polar orthorhombic (Pca21) ZrO2 with Sb on 18.8% of the cation sites and compensating vacancies on 4.69% of the O sites, fully relaxed, one Zr26Sb6O61 SQS, uniform shift-across (SA) switching path through Pbcm, O passing through the cation planes by HSE06 on r2SCAN+rVV10 geometries (remark: not checked against measurements) → ferroelectric switching barrier 180.7 meV per formula unit
Σ5 (001) twist grain boundary in C11b MoSi2 by r2SCAN (remark: not checked against measurements) → specific grain boundary energy 2.357 J/m², area-normalized excess volume 0.25 Å
V_N near the interface of coherently strained Al0.25Ga0.75N on GaN(0001), 1.6 Å into the Al0.25Ga0.75N from interface 2, the N face, (000-1), of GaN against Al0.25Ga0.75N, at a site bonded to 1 Al + 3 Ga by HISS (remark: one site in one model; shallow levels aren't counted) → lowest-energy charge state with the Fermi level at the GaN valence band edge 3 e, lowest-energy charge state with the Fermi level at the GaN CBM -1 e
β-Si3N4(0001) with 6.0 NH2 and 6.0 NH per nm², reaction N-H* + SiMe(NMe2)3 → N-SiMe(NMe2)2* + HNMe2 (first ligand exchange), 1.50 nm² cell by r2SCAN+rVV10 → R(H-N) in the transition-state geometry, new bond 1.04 Å, R(Si-N) in the transition-state geometry, new bond 2.48 Å, d(N–H) at the TS (bond cleaved) 1.96 Å, d(Si–N) at the TS (bond cleaved) 1.89 Å, lower bound on ν_imag at the transition state 112 1/cm
tetragonal Zr2Al (I4/mcm), cell and coordinates from the r²SCAN meta-GGA by r2SCAN+SOC + Boltzmann transport with a constant mean free path (remark: the same calculation in r2SCAN missed its lab check) → apparent carrier density 1/(e·abs(⟨R_H⟩)) at 295 K 4.00 ×10²² cm⁻³, Hall mobility at 295 K divided by the mean free path in nm 1.21 cm2/V·s
amorphous Ga-Zn oxide (Ga:Zn = 1:5), Zn atom (bonded to 4 O; 3.88 Å from the defect) (the lower in coupling of 2 such) at an O vacancy holding one H (charge -1; as H on metal; the missing O was bonded to 4 Zn; nearest metals Zn at 1.8 Å, Zn at 1.8 Å, Zn at 2.2 Å, Zn at 2.7 Å and Zn at 3.3 Å) by HSE06 on r2SCAN geometries (remark: such values missed their lab check; a learned potential made the glass; metals trap two of the electrons, and in HSE06 such forms are almost never as stable as charge +1) → ⁶⁷Zn quadrupolar coupling constant C_Q -14.6 MHz
polar orthorhombic (Pca21) Hf0.5Zr0.5O2 with Gd on 6.25% of the cation sites and compensating vacancies on 1.56% of the O sites, σ = 0, one Hf15Zr15Gd2O63 SQS supercell, coherent polarization reversal with polar/spacer layer exchange by r2SCAN+rVV10 (remark: this method missed its lab check; real films switch at far lower fields) → E_c (intrinsic, max. path slope, forward) 10.6 MV/cm, homogeneous-switching coercive field from the path's steepest slope, backward 7.9 MV/cm
dissociative electron attachment to gas-phase HOCl yielding ClO⁻ + H by B2GP-PLYP-D3(BJ)//ωB97X-D3(BJ) (remark: not checked against measurements) → minimum energy thermochemically required for the reaction at 0 K 1.70 eV
non-crystalline InGaZnO4, Zn atom (bonded to 4 O; 2.74 Å from the defect) at an O vacancy (charge +2; the missing O was bonded to 1 In and 3 Zn; nearest metals Zn at 2.0 Å, In at 2.2 Å, Zn at 2.4 Å, Zn at 2.7 Å and Zn at 3.3 Å) by HSE06 on r2SCAN geometries (remark: such values missed their lab check; a learned potential made the glass; includes a lasting rearrangement of the glass) → ⁶⁷Zn quadrupolar coupling constant C_Q -17.7 MHz
aqueous cleavage of the B-N bond of B(OH)2-NHBH2 (a cluster model of boron nitride) by acid hydrolysis with H3O⁺, 1 M etchant, 3 more waters treated explicitly, associative channel, distinct from the lowest-lying path found by r2SCAN-D4/SMD//B3LYP-D4 (remark: this method missed its lab check; probably too high, as the hydronium must stay beside the bond) → Δ‡G at 25 °C (greatest increase from the reactants or any preceding local minimum) 98.5 kJ/mol
non-crystalline In2O3, O atom (neighbours In at 2.14 Å (which has 5 O), In at 2.14 Å (5 O), In at 2.22 Å (5 O); 2.38 Å from the defect) at an O vacancy (charge +1; the missing O was bonded to 4 In; nearest metals In at 1.9 Å, In at 2.2 Å, In at 2.2 Å, In at 2.7 Å and In at 4.0 Å) by LAK on r2SCAN geometries (remark: a learned potential made the glass; it may ionize in a larger cell; this form is never the stable one in HSE06) → N_s↑ − N_s↓ in the atom's PAW sphere 0.003 electrons, n_p↑ − n_p↓ within the atomic PAW sphere 0.045 electrons
alpha-quartz silicon dioxide (P3221), zinc atom occupying a silicon lattice site (Zn(Si)), lowest-energy configuration for each charge state by r2SCAN (remark: not checked against measurements) → algebraically smallest eigenvalue of P_ij, the elastic dipole tensor, in the -2 charge state with E_F at the valence-band edge (positive if the crystal expands) 0.4 eV, elastic dipole P_mid (intermediate eigenvalue, positive for outward expansion of the crystal), charge -2, E_F = VBM 0.8 eV, largest eigenvalue of the defect force-dipole tensor at charge -2, with the Fermi level at the valence band edge (positive when the defect expands the lattice) 6.6 eV
ion-pair production in the gas phase (e + CF3CH=CHCF3 → CF3CHCHCF2⁺ + F⁻ + e), parent molecule: (E)-1,1,1,4,4,4-hexafluoro-2-butene by PBE0-D3(BJ)//ωB97X-D3(BJ) (remark: not checked against measurements) → minimum energy thermochemically required for the reaction at 0 K 9.66 eV
the gas-phase dissociative ionization e⁻ + CuCl(NMe3) → CuCl⁺ + NMe3 + 2 e⁻ by r2SCAN-D4//ωB97X-D3(BJ) (remark: not checked against measurements) → minimum energy thermochemically required for the reaction at 0 K 11.92 eV
clean W(110), ordered monolayer of the sulfonic acid C4H10O3S (R-SO3H → RSO3* + ½ H2, R = butyl), molecular coverage 3.54 nm⁻², 1 per periodic cell by rev-vdW-DF2 (remark: this kind of calculation missed its lab check; such changes were mostly too negative) → Φ_coated − Φ_uncoated -3.02 eV
a 4-atom Cu cluster on bare Ge(100), with buckled dimers (p(2×2)), unreacted with the surface by r2SCAN+rVV10 (remark: this method missed its lab check; may include a change of the surface itself; an atom lies within the surface) → energy of the heaped or upright form less the flat-lying form 0.26 eV
a-InGaZnO (In:Ga:Zn = 1:3:6), O atom (bonded to 1 Ga and 3 Zn; 2.78 Å from the defect) at an O vacancy holding one H (charge +1; as H on metal; the missing O was bonded to 2 Ga and 1 Zn; nearest metals Ga at 1.8 Å, Zn at 2.3 Å, Ga at 2.3 Å, Zn at 3.1 Å and Ga at 3.1 Å) by HSE06 on r2SCAN geometries (remark: such values missed their lab check; a learned potential made the glass) → ¹⁷O QCC (C_Q) 2.29 MHz
tetragonal HfO2 in P42/nmc with La at 3.12% and Sc at 3.12% of the cation sites and O vacancies at 1.56% of the O sites for charge neutrality, 0 GPa, Hf30LaScO63 quasirandom supercell, single configuration by LDA (remark: not checked against measurements; the tetragonal cell is distorted, and is tetragonal only on average) → shortest pseudocubic lattice parameter 5.037 Å, intermediate-length cell edge in the pseudocubic setting 5.039 Å, longest cell edge in the pseudocubic setting 5.097 Å
a-InGaZnO (In:Ga:Zn = 1:1:2), Ga atom (bonded to 4 O; 2.89 Å from the defect) at interstitial H (charge -1; as a hydroxyl; nearest metals Zn at 2.5 Å, Zn at 2.6 Å, Ga at 2.9 Å, In at 3.4 Å and Ga at 3.5 Å) by LAK on r2SCAN geometries (remark: such values missed their lab check; a learned potential made the glass; metals trap two of the electrons, and in HSE06 such forms are almost never as stable as charge +1; the sign means little, as η is near 1) → C_Q (e²qQ/h) of ⁷¹Ga 16.5 MHz
an isolated pair of neutral Cu and Sr atoms, lowest electronic state found, head-on collision, by centre-of-mass energy by scalar-relativistic LDA (remark: not checked against measurements) → classical turning point at 1 eV 1.872 Å, classical turning point at 3 eV 1.741 Å, classical turning point at 10 eV 1.519 Å, classical turning point at 30 eV 1.285 Å, classical turning point at 100 eV 1.024 Å, classical turning point at 300 eV 0.805 Å
first intermediate in the aqueous cleavage of the Si-N bond of Si(OH)3-NHSiH3 (a cluster model of silicon nitride) by water (helped by H2PO4⁻), 3 further explicit waters, etchant at 1 mol/L, associative path; at this point: adduct by ωB97M-V/SMD//B3LYP-D4 → WBI of the Si–N bond to the leaving group 0.42, IAO partial charge of the central Si 1.85 e, IAO charge on the leaving N -0.94 e
an SnS-type monolayer of SnSe, at +4% strain along the armchair axis with the other axis held, in a form with no polar shift, on the polar form's lattice by HSE06 on r2SCAN+rVV10 geometries (remark: not checked against measurements) → ΔE vs. the polar structure 166.62 meV per 4-atom cell
a single Ag adatom on bare TiN(111), ending in Ti by r2SCAN+rVV10 (remark: this method missed its lab check on metal adatoms; the slab's magnetism may be an artefact) → E_b of the adatom relative to the free atom (negative = bound) -3.228 eV
gas-phase ion-pair formation e⁻ + ZnMe(SiH3) → ZnMe⁺ + SiH3⁻ + e⁻ by CCSD(T)//ωB97X-D3(BJ) (remark: not checked against measurements) → minimum energy thermochemically required for the reaction at 0 K 8.88 eV
polar orthorhombic (Pca21) Hf0.5Zr0.5O2 with Mg on 3.12% of the cation sites and compensating vacancies on 1.56% of the O sites, (001) film at 0% biaxial strain, one quasi-random Zr16Hf15MgO63 cell, uniform polarization reversal with oxygen crossing the cation planes, through Pbcm by HSE06 on r2SCAN+rVV10 geometries (remark: not checked against measurements) → ferroelectric switching barrier 173.3 meV per formula unit
amorphous Ta2O5 with 4.7 OH per nm², inhibitor layer of (dimethylamino)trimethylsilane (bound by SiMe3(NMe2) + H* → SiC3H9* + C2H7N), 1.27 nm² cell by rev-vdW-DF2//r2SCAN+rVV10 (remark: r2SCAN+rVV10 missed its lab check on layers' densities and losses; one patch of a glass that a learned potential made; the slab has a lower form) → coverage at saturation, defined by site exhaustion or by further molecules gaining over 0.9 eV less than the first 3.9 molecules per nm²
S at the coincidence interface of Mo(110) with Ru(0001), one solute atom per 1.05 nm², matched at 15:16 surface cells, rotated by 24.7°, Ru strained by 3% and 0.9% by r2SCAN (remark: not checked against measurements; an idealized interface, with no sites tried inside the Ru) → solute segregation energy to the lowest-energy site from a substitutional site in bulk Mo (negative if bound) -1.41 eV
Y-doped tetragonal (P42/nmc) HfO2 with Y on 18.8% of cation sites and compensating vacancies on 4.69% of O sites, 0 GPa, Hf26Y6O61 quasirandom supercell, single configuration by r2SCAN (remark: the same calculation in r2SCAN+rVV10 missed its lab check; the tetragonal cell is distorted, and is tetragonal only on average; linear only in small fields; nearer to cubic than to tetragonal) → average clamped static dielectric constant 28.9, minimum principal value of the static relative permittivity tensor at fixed strain 25.8, middle eigenvalue of the static dielectric tensor at fixed strain 26.9, maximum principal static dielectric constant, strain-clamped 34.1
a-TiO2 slab with 4.1 surface OH per nm², MoO2Cl2 adsorbed on a full inhibitor layer of aniline (bound by aniline + OH* → C6H6N* + H2O; 2.7 per nm²), less one molecule per cell,, 1.46 nm² surface unit cell, gas-phase pressure of 10 Pa by transition-state theory on HSE06-D3(BJ)//r2SCAN+rVV10 (remark: not checked against measurements; one patch of a glass that a learned potential made; with estimated vibrations) → log10(θ) at adsorption-desorption equilibrium for the intact molecule, 400 °C, reactions ignored -2.2
WO2F adsorbed on Si-terminated t-WSi2(112) by optB88-vdW//rev-vdW-DF2 (remark: the same calculation in rev-vdW-DF2 missed its lab check) → E_ads (negative if bound) -4.54 eV, formation energy relative to W(s), HF(g), H2O(g) and H2(g) -3.12 eV
bare Ni(111), reaction MoO2Cl2 → MoO2Cl* + Cl* (dissociative adsorption), 0.83 nm² cell by r2SCAN+rVV10 (remark: not checked against measurements) → reaction energy ΔE, separated reactants → product -2.91 eV, best-site reaction energy, separated reactants to product (best of the sites found) -3.10 eV
the aqueous equilibrium [NbO(C2O4)(OH)(H2O)2] ⇌ [NbO(C2O4)(OH)2(H2O)]⁻ + H⁺, ligand, in any protonation state: oxalate by PBE0-D3(BJ)/SMD//B3LYP-D4 with 12 explicit outer waters (remark: the same calculation in ωB97M-V/SMD missed its lab check; the method's mean absolute error on like measurements is 2.2 log units) → pKa (25 °C) -0.6